First-principles data

r²SCAN+rVV10 predicts that P63mc AlN(11-20) on P4/mmm TiAl(101) (remark: an idealized interface; this method failed its lab check) has an inverse interfacial capacitance density in the optical limit of -0.8 m²/F and a frozen-ion interfacial contribution to the equivalent oxide thickness of -0.3 Å. r²SCAN+rVV10 predicts that cubic Au(100) with a tetragonal LaOCl(001) overlayer (remark: an idealized interface; this method failed its lab check) has an inverse interfacial capacitance density in the optical limit of 2.8 m²/F and a frozen-ion interfacial contribution to the equivalent oxide thickness of 1.0 Å. r²SCAN+rVV10 gives cubic Ni(100) with a tetragonal TeO2(100) overlayer (remark: an idealized interface; this method failed its lab check) an inverse interfacial capacitance density in the optical limit of -0.9 m²/F and a frozen-ion interfacial contribution to the equivalent oxide thickness of -0.3 Å. r²SCAN+rVV10 predicts that P63mc AlN(11-20) on Fm-3m Pd(111) (remark: an idealized interface; this method failed its lab check) has an inverse interfacial capacitance density in the optical limit of -1.7 m²/F and a frozen-ion interfacial contribution to the equivalent oxide thickness of -0.6 Å.